Calculated properties

HSE06 ΔSCF on r2SCAN+rVV10 geometries predicts that a surface C atom (bonded to 3 H, and to F of the adsorbate; 2.6 Å below the adsorbate-free surface's top heavy atom) beside reacted F2 (split into F (on Si) and CH3F (with CH3 from the slab, with no bond to the surface)) on amorphous SiO2 with 4.1 Si-CH3 per nm² (coverage 0.69 per nm²) (remark: its lab check passed, but had no case like this; one small patch, and a learned potential made the glass; other products may be lower) has a C 1s binding energy (referenced to the vacuum level of the adsorbate-free surface, calibrated to one measured line) of 291.54 eV. HSE06 ΔSCF on r2SCAN+rVV10 geometries predicts that a C atom (bonded to 3 H and N, and to Hf of the surface) of intact adsorbed HfCp(NMe2)3 on bare monoclinic-phase HfO2 (-111) substrate (adsorbate coverage of 0.76 per nm²) (remark: its lab check passed, but had no case like this) has a C 1s binding energy (referenced to the vacuum level of the adsorbate-free surface, calibrated to one measured line) of 291.01 eV. PBEsol ΔSCF on r2SCAN+rVV10 geometries gives a C atom (in C5H5; bonded to H and 2 C, and to Ru of the surface; C-C 1.42 to 1.46 Å, C-surface Ru 2.40 Å; one of 2 alike) of the adsorbed product of the step RuCp2 → Ru(C5H5)* + C5H5* on (0001) face of ruthenium with 25% of its hcp hollows filled by oxygen in a 2×2 superstructure (adsorbate coverage of 0.99 per nm²) (remark: its lab check passed, but had no case like this; the product may have lower forms) a C 1s binding energy (referenced to the Fermi level, calibrated to one measured line) of 284.42 eV.